First-principles data

ordered Hf₀.₂₅Zr₀.₂₅Ti₀.₅FeIrGa in I4̄2m by r2SCAN => formation energy referenced to the P4̄m2 phases of HfTiFe₂Ir₂Ga₂ and ZrTiFe₂Ir₂Ga₂ 0.151 meV per atom